{"compound": "Lu2O2Cl5", "space_group": "Cmmm", "method": "HSE06", "remark": "doubtful: it includes the strain energy of another functional's geometry", "formation enthalpy [eV/atom]": -1.39}
{"compound": "GdY3Al4O12", "space_group": "Pm", "system": "on the lattice of GdY3Sc4O12", "method": "HISS", "net spin moment [Bohr magnetons per atom]": 0.35}